CaSnGe3O9 (space group C2)
functional: PBEsol+D3(BJ)
remark: doubtful: it includes the strain energy of another functional's geometry
energy relative to the composition-weighted average of CaGe4O9 and CaSn4O9 in their C2 forms: -18.93 meV/atom